DFT results

Pt2NiZn (I4/mmm), (100) surface, 3.9 Å film by WC (remark: doubtful: it includes the strain energy of another functional's geometry) -> surface energy 2.05 J/m^2
Ta5Nb4Pt (P4/mmm) by r2SCAN+SOC -> calculated band gap 0.00 eV